DFT results

* the reaction SiHCl2* → SiHCl* + Cl* on Si-terminated Mo3Si(110): rev-vdW-DF2 (remark: not checked against measurements) ΔE_rxn (species adsorbed separately) -0.02 eV
* the reaction NO* → N* + O* on Al/Co-terminated CoAl(110): optB88-vdW//rev-vdW-DF2 (remark: not checked against measurements) ΔE_rxn (species adsorbed separately) -2.38 eV
* the reaction CH2NC(CH3)NC* + O* → CHNC(CH3)NC* + OH* on Ir(111): rev-vdW-DF2 (remark: not checked against measurements) ΔE_rxn (species adsorbed separately) 0.10 eV
* formation of acac_ads and H_ads from Hacac_ads on the Pt(111) slab, Hacac: acetylacetone (enol), acac: acetylacetonate: r²SCAN+rVV10//rev-vdW-DF2 (remark: not checked against measurements) ΔE_rxn (species adsorbed separately) 0.18 eV
* amorphous SiO2 of low density, reaction Si-O + H2O → Si-OH + H-O of one molecule with one Si-O bond, at one 1.63 Å bond picked for a low transition state, with the attacked Si bonded to 4 O, and the leaving O to 2 Si at an angle of 125° to the bond: PBE0-D3(BJ) on r²SCAN+rVV10 geometries (remark: the same calculation in r2SCAN+rVV10 missed its lab check on reaction energies; the glass is a bond-switching model) Δ_rE relative to the infinitely separated molecule and glass, negative if exoergic -0.22 eV
* the reaction SiCl* + H* → HCl* + Si* on Si-terminated hexagonal MoSi2(10-11): rev-vdW-DF2 (remark: not checked against measurements) ΔE_rxn (species adsorbed separately) 1.31 eV
* Al–Me-amd bond scission in Al(Me-amd)(C2H5)* to Al(C2H5)* + Me-amd* on the Al/Ir-terminated IrAl(110) slab, Me-amd: N,N'-dimethylacetamidinate: optB88-vdW//rev-vdW-DF2 (remark: this method puts whole depositions too far uphill) ΔE_rxn (species adsorbed separately) 0.09 eV
* Mo(111) surface reaction step N(CH3)2(s) + H2O(s) → HN(CH3)2(s) + OH(s), with (s) denoting an adsorbed surface species: RPBE//rev-vdW-DF2 (remark: not checked against measurements) ΔE_rxn (species adsorbed separately) -0.68 eV
* the reaction Al(N(CH3)2)3* + CuCl* → Al(N(CH3)2)3Cl* + Cu* on Al-terminated θ-CuAl2(001): rev-vdW-DF2 (remark: this method puts whole depositions too far uphill; the surface itself rearranges) ΔE_rxn (species adsorbed separately) -0.33 eV
* amorphous In2O3 network, reaction In-O + HF → In-F + H-O of one molecule with one In-O bond, one In–O bond (2.24 Å, chosen for a low saddle-point energy), In under attack 5-fold coordinated by O, leaving O 4-fold by In at 97°, 101° and 135° to the bond: PBE0-D3(BJ) on r²SCAN+rVV10 geometries (remark: the same calculation in r2SCAN+rVV10 missed its lab check on reaction energies; a learned potential made the glass; other bonds change too; the search is unsure in glasses with a metal; the molecule falls apart with no barrier) Δ_rE relative to the infinitely separated molecule and glass, negative if exoergic -0.76 eV
* cyclo[CH(O)CH2CH2CHCHCH2CH2CH]* + * → cyclo[CCH2CH2CH(O)CHCH2CH2CH]* + H* over Ru(0001): rev-vdW-DF2 (remark: not checked against measurements) ΔE_rxn (species adsorbed separately) -0.46 eV
* 4H-SiC(000-1), otherwise H-terminated, reaction NH2* → NH* + H* (decomposition of an adsorbed fragment; the group's H moves to a surface C atom that is two bonds from its site) at two neighbouring top atoms (C-NH2 and bare C), 0.98 nm² supercell: HSE06-D3(BJ)//r²SCAN+rVV10 (remark: not checked against measurements) reaction energy -0.35 eV
* bare Co(0001) surface, reaction Hacac → acac* + H* (by O-H scission; Hacac = acetylacetone (enol)), surface cell area 0.84 nm²: r²SCAN+rVV10 (remark: not checked against measurements) reaction energy to the adsorbed products, relative to the separated reactants -2.25 eV
* InP(100)-(2×2), ending in P dimers with one H each, etch step *In + *PH2 + HF(g) → *In-F + PH3(g) (HF turning PH2 into PH3; once the site has reacted with 1 HF), 1.39 nm² supercell: HSE06-D3(BJ)//r²SCAN+rVV10 (remark: not checked against measurements; the product is barely a minimum) ΔE_rxn (separated reactants → adsorbed products, before desorption) 0.08 eV
* the reaction RuH(PF3)2* → Ru(PF3)2* + H* on Ru/Si-terminated CsCl-type RuSi(110): RPBE//rev-vdW-DF2 (remark: this method puts whole depositions too far uphill) ΔE_rxn (species adsorbed separately) 0.31 eV
* amorphous Si3N4 film surface with NH2 and NH site densities of 4.3 and 4.3 nm⁻², respectively, reaction N-H* + Ru(tmm)(CO)3 → N-Ru(CO)3(tmm·H)* (Ru(tmm)(CO)3 = tricarbonyl(trimethylenemethane)ruthenium) at a full inhibitor layer of HCOOH (bound by HCOOH + NH2* → CHO2* + NH3; 4.3 per nm²), less one molecule per cell,, surface cell area 1.16 nm²: HSE06-D3(BJ)//r²SCAN+rVV10 (remark: not checked against measurements; its edge-sharing tetrahedra may be unusually reactive; one patch of a glass that a learned potential made; the slab has a lower form) reaction energy to the adsorbed products, relative to the separated reactants -0.07 eV